r²SCAN+U run on Ba2Co(BO3)2 (space group C2/m) finished: net moment = 0.00 μB per atom
r²SCAN+U+rVV10 run on BaCu2MnCl8 (space group C2/m, #12) finished: net moment = 0.25 μB per atom